DFT results

compound	space group	method	result
monoclinic AgSn₂Br₅	No. 15	DFT (PBEsol)	arithmetic mean of the Voigt and Reuss shear moduli 8.85 GPa; VRH-averaged elastic modulus E 23.81 GPa; VRH Poisson's ratio 0.345; polycrystalline P-wave velocity 2.587 km/s; aggregate shear-wave velocity VS 1.260 km/s
rhombohedral Pb₇S₃Se₄	No. 160	DFT (PBEsol)	arithmetic mean of the Voigt and Reuss shear moduli 31.26 GPa; VRH-averaged elastic modulus E 79.11 GPa; single-crystal elastic constant C11 96.05 GPa; single-crystal elastic constant C12 28.98 GPa; single-crystal elastic constant C13 43.88 GPa